DFT results

formula & case & functional & remark & result \\
\hline
bare rutile TiO2(110) & ordered monolayer of the thiol C12H26S (R-SH → RS* + H*, R = dodecyl, H* on a surface anion), packing density 2.61 molecules/nm², 1 per supercell & BEEF-vdW on rev-vdW-DF2 geometries & not checked against measurements; sensitive to the slab's thickness & reaction energy per molecule (from the uncoated surface and the gas, negative if favourable) -1.18 eV \\
bilayer of WSSe (Se-W-S from the bottom) on MoSSe (S-Mo-Se from the bottom) in AbA BaB stacking & anion positions in capital letters, lowest plane first, strained to remove the lattice mismatch & optB86b-vdW & not checked against measurements & electrostatic potential step (vacuum above minus below) 59.0 mV; interlayer shear mode of rigid layers 18.7 cm-1; interlayer breathing mode of rigid layers 30.6 cm-1 \\
aqueous equilibrium [Al(C2O4)2(H2O)2]⁻ + C2O4²⁻ ⇌ [Al(C2O4)3]³⁻ + 2 H2O & ligand, in any protonation state: oxalate & r²SCAN-D4/SMD//B3LYP-D4 with 12 explicit outer waters & the same calculation in ωB97M-V/SMD missed its lab check; the method's mean absolute error on like measurements is 1.9 log units & log10 of the binding constant at 25 °C 1.5 \\
gaseous FeF(CO)4⁺ & quintet, cation of: tetracarbonylfluoroiron & ωB97X-D3(BJ) & a ground state's spin is unsure & lowest Hirshfeld spin population on one carbonyl ligand 0.04; highest Hirshfeld spin population on one carbonyl ligand 0.05 \\